First-principles data

crystal	space group	system	method	remark	result	measured
InNaO	P4/mmm, no. 123	-	RPBE	-	formation energy from the elements -0.8 eV per atom	-
rock-salt GaN	-	-	WC	-	compression modulus 240 GPa	bulk modulus 208 GPa (NaCl type, high-pressure phase, equation-of-state fit, high-pressure X-ray diffraction)
MnPTe3	-	sheet, -3% biaxial strain in its plane	DFT-LDA	-	net magnetic moment μ 0.3 μB per atom	-
W2S3Se	-	sheet, +3% biaxial strain in its plane	HSE06 hybrid DFT	-	calculated VBM–CBM gap 1.8 eV	-
trigonal As2Mg3	-	-	PET-OMAD-S (machine-learned potential)	without LO-TO splitting	maximum zone-center phonon frequency (no LO-TO splitting) 283 cm-1	-
MnPtNi2	Pmm2	-2.4% biaxial strain in the (010) plane, other dimensions held	DFT (PBE)	-	density of states within about 0.2 eV of the Fermi energy 0.911 states/eV per atom; DOS spin polarization near E_F 7.87 %; maximum spin magnetic moment on a single atom 3.298 μB; strain energy 20.02 meV atom⁻¹; average in-plane stress (tensile positive) -11.17 GPa	-
Fe2Pt3PdNi2	Pmm2	-	DFT (PBE)	-	net magnetic moment μ 1.2 μB per atom	-
S2Se2TiZr	-	isolated sheet	HSE06 hybrid DFT	doubtful: the step to a band edge, which was taken from another method's bands, may not hold here	calculated VBM–CBM gap 0.6 eV	-
Fe2Co3Pt3	P-4m2	+1.6% biaxial strain in the (001) plane	DFT (PBEsol)	-	density of states within about 0.2 eV of the Fermi energy 0.827 states/eV per atom; DOS spin polarization near E_F -50.54 %; maximum spin magnetic moment on a single atom 3.052 μB	-
C5Si4Ta	Imm2, no. 44	-	MACE-MPA-0 (machine-learned potential)	-	compression modulus 184 GPa	-
AlAsP2Sb2	I-4m2, no. 119	-	DFT (PBEsol)	-	calculated density 4.388 g/cm^3; average nearest-neighbor distance ⟨d_NN⟩ 2.522 Å; length of lattice vector a 3.868 Å; c-axis lattice parameter 20.61 Å; avg. NN distance at the Sb site (4 neighbors) 2.714 Å	-
BiCl8Ta	P2, no. 3	-	DFT (PBE)	-	electron effective mass 2.29 m_0	-